a-InGaZnO₄, O atom (bonded to 2 In and 2 Zn at 1.96 to 2.25 Å), quenched, defect-free, sample ID 8
functional: r2SCAN with semicore states
remark: such values missed their lab check; a learned potential made the glass
quadrupole coupling C_Q of ¹⁷O: 1.31 MHz